compound  symmetry  system  method  cell parameter a [Å]  lattice parameter b [Å]  lattice parameter c [Å]  calculated density [g/cm³]  mean nearest-neighbour distance [Å]  distance from gallium to the closest atom in its first coordination shell [Å]
Ga6AlN2As5  No. 8  uniaxial strain ε = -3.6% along [010]  HSE  12.45  3.662  11.42  5.432  2.213  2.016